Task: estimate the r2SCAN+U result for Cs3CrF7 (Pbam).
Answer: dE_g/dP -35.6 meV/GPa, computed bandgap volume deformation potential αV 0.91 eV, computed direct band gap deformation potential ∂Eg,dir/∂ln V 0.90 eV, normalized volume derivative of the magnetic moment, (V/M)(dM/dV) 0.03 and bulk modulus B 25.6 GPa

Task: estimate the r2SCAN+rVV10 result for C8H10N4O2 (P21/c).
Answer: formation energy -0.1 eV/atom

Task: estimate the DFT (r2SCAN) result for Pt9Zn2In (P4/mmm).
Answer: Fermi-level DOS projected onto Pt 5d orbitals (per eV per Pt atom) 0.84, Fermi-level DOS projected onto Zn 3d orbitals (per eV per Zn atom) 0.016, Fermi-level DOS projected onto In 5s orbitals (per eV per In atom) 0.18 and Fermi-level DOS projected onto In 5p orbitals (per eV per In atom) 0.12

Q: What does DFT (r2SCAN) give for NaTaO3 (Cmcm)?
A: The average Na Bader charge is 0.89 e, the average Ta Bader charge is 3.06 e and the average O Bader charge is -1.32 e.

Q: What does DFT (r2SCAN) give for RuSbO4 (P2/c)?
A: The net magnetization is 0.0 μB per atom.

Q: What does r2SCAN+rVV10 give for C18H15FO (Pc)?
A: The electron effective mass at 24° from [10−1] is 16 m_e, the electron effective mass along [010] is 19 m_e and the electron effective mass at 20° from [101] is 46 m_e.

Q: What does DFT (r2SCAN) give for BaZnGaGe2 (I-4m2)?
A: The Zn quadrupolar coupling constant CQ (absolute value) is 1.04 MHz, the highest nuclear quadrupole resonance frequency of zinc is 0.311 MHz, the principal component of the electric field gradient at the gallium site is -5.23 ×10²¹ V/m², the electric field gradient asymmetry η at the gallium nucleus is 0.00, the Ga quadrupolar coupling constant CQ (absolute value) is 21.6 MHz and the highest nuclear quadrupole resonance frequency of gallium is 10.8 MHz.

Q: What does DFT (r2SCAN) give for Na2CuPdF8 (Cmmm)?
A: The energy above hull (E_hull) is 35 meV atom⁻¹, the atomization energy per atom is 3.55 eV/atom and the D_calc is 3.88 g/cm³.

Task: estimate the DFT (r2SCAN) result for RhCu (Pmmn).
Answer: computed Eg 0.0 eV

Q: What does r2SCAN+rVV10 give for Tl2Sn2S5 (C2/c)?
A: The average Tl Bader charge is 0.64 e, the average Sn Bader charge is 1.62 e and the average S Bader charge is -0.90 e.

Q: What does DFT (r2SCAN) give for AgBSe2 (Pna21)?
A: The K/μ is 3.13, the vl is 4.35 km/s, the shear sound velocity is 2.06 km/s, the average elastic wave velocity vm is 2.32 km/s, the Debye temperature (ΘD) is 257 K and the minimum lattice thermal conductivity is 0.65 W m⁻¹ K⁻¹.

Q: What does hybrid DFT (HSE06) give for Fr2NaCu2Cl6 (C2/m)?
A: The computed min. direct gap is 0.42 eV.